LDA run on CrPt5P (P4/mmm), spins alternating (110) planes finished: density of electronic states g(E) within roughly 0.4 eV on either side of the Fermi level = 0.779 states/eV per atom, maximum site-projected spin moment = 2.871 μ_B
HSE06 run on orthorhombic Ti₈SnGeN₄O₂ (Imm2, #44) finished: density of electronic states g(E) within roughly 0.4 eV on either side of the Fermi level = 0.399 states/eV per atom
PBEsol run on tetragonal Mo₂FePt₉ (P4/mmm, #123) (remark: doubtful) finished: density of electronic states g(E) within roughly 0.4 eV on either side of the Fermi level = 1.064 states/eV per atom, spin polarization near the Fermi level = -36.37 %, arithmetic mean of the Voigt and Reuss shear moduli = 110.3 GPa, Hill Young's modulus E_H = 292.2 GPa, C11 = 380.7 GPa, C12 = 224.2 GPa
TM run on tetragonal HfAuMn (I4mm, #107), on the lattice of HfPdMn finished: density of electronic states g(E) within roughly 0.4 eV on either side of the Fermi level = 0.688 states/eV per atom, maximum site-projected spin moment = 3.130 μ_B
HSE12s run on orthorhombic Y₈C₂BiPb₃ (Amm2, #38), +1.6% biaxial strain in the (001) plane finished: density of electronic states g(E) within roughly 0.4 eV on either side of the Fermi level = 0.392 states/eV per atom
PBEsol run on tetragonal TaNbAu₆Zn₄ (P4/mmm, #123), at 10 GPa finished: density of electronic states g(E) within roughly 0.4 eV on either side of the Fermi level = 0.399 states/eV per atom
LDA run on Cu9In2Ge (P4/mmm) finished: density of electronic states g(E) within roughly 0.4 eV on either side of the Fermi level = 0.310 states/eV per atom
BEEF-vdW run on orthorhombic Cu₂MnSbS₄ (Fmm2, #42), spins up-up-down finished: density of electronic states g(E) within roughly 0.4 eV on either side of the Fermi level = 0.449 states/eV per atom, spin polarization near the Fermi level = 13.77 %, maximum site-projected spin moment = 4.006 μ_B